Simulation summary

[PBE0-D3(BJ) on r²SCAN+rVV10 geometries] amorphous Si₂N₂O network, reaction Si-O + HBr → Si-Br + H-O of one molecule with one Si-O bond, one bond chosen for a low TS, 1.62 Å long, coordination 2 O + 2 N at the attacked Si and 2 Si at the leaving O, angle at that O 120° (remark: a learned potential made the glass; the attacked bond doesn't fully break; a higher saddle may lie on the way): computed supercell bandgap at the Γ point in the transition state = 4.95 eV
[PBE0-D3(BJ) on r²SCAN+rVV10 geometries] borosilicate glass with an atomic ratio B:Si = 4:15 (modeled as Si₃₀B₈O₇₂), reaction Si-O + H2O → Si-OH + H-O of one molecule with one Si-O bond, scission of a representative 1.63 Å bond, with 4 O around the attacked silicon and 2 Si subtending 124° at the leaving oxygen (remark: the glass is a bond-switching model): computed electronic gap of the cell at k = 0 before the gas molecule enters = 8.25 eV, computed reactant-state energy gap of the cell at the Gamma point (molecule alongside) = 8.15 eV, computed E_g(Γ) of the product cell = 8.05 eV
[PBE0-D3(BJ) on r²SCAN+rVV10 geometries] amorphous Si-O-C network in which 9% of the atoms are C and none are H (model stoichiometry Si₄₂C₁₀O₆₄), reaction Si-O + NH3 → Si-NH2 + H-O of one molecule with one Si-O bond, scission of a representative 1.61 Å bond, with 4 O around the attacked silicon and 2 Si subtending 129° at the leaving oxygen (remark: the glass is a bond-switching model): computed electronic gap of the cell at k = 0 before the gas molecule enters = 6.84 eV, computed reactant-state energy gap of the cell at the Gamma point (molecule alongside) = 6.41 eV
[PBE0-D3(BJ) on r²SCAN+rVV10 geometries] amorphous Zr₂Al₂O₇ network, reaction Al-O + HF → Al-F + H-O of one molecule with one Al-O bond, at a representative 1.85 Å Al–O bond, with the attacked Al coordinated by 6 O, and the leaving O by 2 Al and 1 Zr at 111° and 114° to that bond (remark: a learned potential made the glass; the molecule falls apart with no barrier; the attacked bond doesn't fully break): computed E_g(Γ) of the product cell = 5.95 eV